## STeW (space group R3m), biaxially strained by -0.5% in the (0001) plane
PBE+D3(BJ) results
ε_zz (z normal to the (0001) plane): 0.289 %